Calculated properties

1. trigonal CdSb₂ (space group P3̄m1): LDA (remark: doubtful: it includes the strain energy of another functional's geometry) energy per atom referenced to the I4122 structure 30.46 meV atom⁻¹